formula, symmetry, case, theory, remark, result
BaSr₃S₄, "P4/mmm, tetragonal", T = 300 K, r²SCAN+rVV10, -, "κL,a 7.5 W/m-K; lattice thermal conductivity κl in the b direction 7.5 W/m-K; phonon thermal conductivity parallel to c 5.1 W/m-K"
chalcopyrite BeGeP₂, -, -, r²SCAN + SOC, "The undoped crystal's own electrons and holes change the coefficient by 10 μV/K or more up to 10¹⁸ per cm³ at 900 K, and the second set's often at heavier doping and lower temperature too. Those values hang on the gap, and on giving electrons and holes the same relaxation time. r2SCAN usually makes a gap too narrow. HSE06 gives these bands a gap of 1.58 eV", "Seebeck coefficient Sa of the undoped material at 600 K -16 μV K⁻¹; Seebeck coefficient Sa of the undoped material at 900 K 25 μV K⁻¹; c-axis Seebeck coefficient αc (undoped, T = 600 K) 339 μV K⁻¹; c-axis Seebeck coefficient αc (undoped, T = 900 K) 267 μV K⁻¹"
CaLuO(BO₃), "Pnma, orthorhombic", -, DFT (r2SCAN), -, mean vibrational wavenumber of the Ca sublattice 232 1/cm; mean vibrational wavenumber of the Lu sublattice 137 1/cm; mean vibrational wavenumber of the B sublattice 889 1/cm; mean vibrational wavenumber of the O sublattice 467 1/cm
wurtzite BeSe, P63mc, at 600 K, DFT (r2SCAN), -, ω at 50% κph accumulation (100 nm grains) 136 1/cm; ω at 90% κph accumulation (100 nm grains) 182 1/cm